Computed values

PBEsol predicts that Mn substituting for Co in RhCo8S8 (space group I4/mmm) (1 in 16) has an energy of substitution of 0.28 eV. r2SCAN predicts that zinc substituting for aluminum in Al2Mo5Ti (space group P-4m2) (25% Zn) has a lattice constant a of 4.969 Å, a cell length c of 4.925 Å, a ⟨d⟩ from the doped site to its 12 NNs of 2.765 Å and a ΔV/V (per-atom volumes) of -0.332 %. PBEsol gives a neutral potassium vacancy defect (6-fold site) in NaK3P2O6F2 (space group P-3m1) (28-atom cell, from the pure elements) an E_f of 5.05 eV. MACE-MPA-0 (machine-learned potential) predicts that a neutral Ge vacancy (site 2 of 3) in Y2Cu3GaGe4 (space group P-4m2) (30-atom cell, from the pure elements) has an E_f of 0.82 eV.